DFT results

crystal & case & theory & remark & smallest-magnitude principal value of the ¹⁷⁷Hf hyperfine tensor [MHz] & intermediate-magnitude principal value of the ¹⁷⁷Hf hyperfine tensor [MHz] & largest-magnitude principal value of the ¹⁷⁷Hf hyperfine tensor [MHz] \\
\hline
monoclinic hafnium oxide & Si atom occupying a Hf lattice site next to a Sr atom occupying a Hf lattice site (SiHf–SrHf), charge -1, spin 1/2, about C1 symmetry, nucleus: Hf with 7 O at 2.01 to 2.33 Å, 2.1 Å from the atom with the most spin & hybrid DFT (HSE06) & this charge is never the stable one; the isotropic part lacks core polarization & -9.71 & -11.3 & -12.0 \\